First-principles data

With DFT (LDA), we obtain for hexagonal NiTe (biaxially strained by -1.5% in the (0001) plane) a lowest ω_opt(Γ) (< 0 if imaginary) of 119.4 1/cm.